Calculated properties

CuGaSi2P4 [I-42m] by HSE06+D3, of the electrons alone, at long wavelengths -> birefringence 0.089, refractive index 3.139
L12 TiAl3 [Pm-3m] by DFT (r2SCAN) -> root-mean-square Fermi velocity 6.37 10⁵ m/s, plasma frequency along a 6.05 eV, plasma frequency along b 6.05 eV, plasma frequency along c 6.05 eV
Ir4BeSi2 [P4/mmm, #123] by DFT (r2SCAN) -> net magnetic moment 0.00 μB/atom
Ca2Ti3O8 [C2/m, #12] by a learned potential, harmonic, on a structure that the potential relaxed and DFT didn't -> lowest optical phonon at Γ (negative if imaginary) by a learned potential 95 cm⁻¹, highest phonon at Γ without the LO shift by a learned potential 709 cm⁻¹, lowest phonon among the waves that double the cell (negative if imaginary) by a learned potential 57 cm⁻¹, most imaginary phonon (negative, or 0 if there is none) by a learned potential 0 cm⁻¹, top of the phonon spectrum by a learned potential 828 cm⁻¹, mean phonon frequency by a learned potential 382 cm⁻¹